Simulation summary

We ran r²SCAN on HSE06 geometries on the Sc_Si defect in silicon-I (charge 0, spin 1/2, about Cs symmetry, nucleus: Si with 4 Si at 2.35 to 2.36 Å, 5.56 Å from the atom with the most spin, mean of 3 alike) (remark: sensitive to the k-mesh) and found that its spin density integrated over the atom's Voronoi cell is 0.022 electrons.
We ran DD-PBE0 on HSE06 geometries on the Si_i defect in 4H-silicon carbide (4H polytype, charge -1, spin 1/2, about C1 symmetry, nucleus: Si with 2 C at 1.79 to 1.85 Å and 3 Si at 2.04 to 2.48 Å, part of the defect and with the most spin) (remark: this charge is never the stable one) and found that its spin density integrated over the atom's Voronoi cell is 0.374 electrons.